Computed values

BiPb2NaSe4 [#10] | r2SCAN+rVV10 | mean Bader charge (Na) 0.85 e | mean Bader charge (Pb) 0.95 e | mean Bader charge (Bi) 1.14 e | mean Bader charge (Se) -0.97 e
MgGd2Se4 [#227] | r2SCAN+rVV10 | mean Bader charge (Gd) 1.87 e | mean Bader charge (Mg) 1.66 e | mean Bader charge (Se) -1.35 e
NbFe2Pt8 [C2/m] | DFT-r2SCAN | mean Bader charge (Nb) 1.73 e | mean Bader charge (Fe) 0.95 e | mean Bader charge (Pt) -0.45 e
MnY6As2 [#189] | r2SCAN+rVV10 | mean Bader charge (Y) 1.19 e | mean Bader charge (Mn) -2.85 e | mean Bader charge (As) -2.14 e